Calculated properties

formula & symmetry & case & method & remark & result \\
\hline
trigonal Ga$_4$TeSe$_3$ & #156 & mercury substituting for gallium (Hg$_\text{Ga}$) (site 2 of 4), on 1 of 16 sublattice sites & PBE+D3(BJ) & doubtful: the moment doesn't fit the electron count, so bands are partly filled on this k-mesh & theoretical occupied-unoccupied gap 0.000 eV \\
monoclinic ScAlN$_2$ (scandium aluminum nitride) & #8 & titanium substituting for scandium (Ti$_\text{Sc}$) (site 3 of 3), on 1 of 6 sublattice sites & GGA-PBEsol & - & M$_{tot}$ per cell 1 μB; maximum local spin moment 0.409 μB \\
tetragonal HfVSi (hafnium vanadium silicide) & #129 & (1 0 0) slab, 3.6 Å thin film & r2SCAN meta-GGA & - & γ$_{surf}$ 2.71 J m⁻² \\
Pt8In2As & P4/mmm & Ga substituting for In, 1 in 8 & GGA-PBEsol & - & mean density of states in a window of roughly ±0.4 eV centred on E$_F$ 0.459 states/eV per atom \\